Computed values

ωB97M-V//r2SCAN+rVV10 predicts that the reaction O-H* + AlCl3 → O-AlCl2* + HCl (first ligand exchange) on a-SiO2 with 4.1 OH/nm² (surface supercell of 1.45 nm²) (remark: r2SCAN+rVV10 missed its lab check on barriers; a lower path may exist; one patch of a glass that a learned potential made) has a barrier height referenced to the adsorbed state of 0.82 eV, an energy of the transition state above the separated reactants of -1.01 eV, a reverse barrier height with respect to the products in their adsorbed state of 0.21 eV and an overall reaction barrier, maximum energy rise from any state to a subsequent state, including product desorption of 0.88 eV.

HSE06-D3(BJ)//r2SCAN+rVV10 predicts that the reaction MoCl4* + H2 → MoHCl3* + HCl on Si(100)-(2×1), with one H on each dimer atom, carrying the product of Si-H* + MoCl5 → Si-MoCl4* + HCl (1.18 nm² cell) (remark: not checked against measurements) has a surface reaction barrier starting from the adsorbed state of 0.75 eV, a saddle-point energy relative to the isolated reactants of 0.71 eV, a reaction energy before product desorption, relative to the separated reactants of 0.53 eV, an overall energy change of reaction from isolated reactants to isolated products of 0.76 eV and a product desorption energy of 0.22 eV.

optB88-vdW//r2SCAN+rVV10 predicts that the reaction Ru(CO)3(tmm·H)* + H2 → RuH(CO)3(tmm·H)* + H* (with that H on an atom that held the fragment) on β-Si3N4(0001) with 6.0 OH and 6.0 NH per nm², carrying the product of O-H* + Ru(tmm)(CO)3 → O-Ru(CO)3(tmm·H)* (1.50 nm² cell) (remark: not checked against measurements; the slab has a lower form) has a surface reaction barrier starting from the adsorbed state of 0.99 eV, a saddle-point energy relative to the isolated reactants of 0.88 eV and a reaction energy before product desorption, relative to the separated reactants of 0.21 eV.

r2SCAN+rVV10 predicts that the reaction SbH3(g) → SbH2* + H* (dissociative adsorption; SbH2 goes to the Ge atom and H to the Si atom) at the two atoms of one dimer (bare Si and bare Ge) on otherwise H-terminated Si(001)-(2×1) (surface supercell of 2.36 nm²) (remark: this method missed its lab check on barriers) has a barrier height referenced to the adsorbed state of 0.33 eV, an energy of the transition state above the separated reactants of -0.52 eV and a reverse activation energy of 2.03 eV.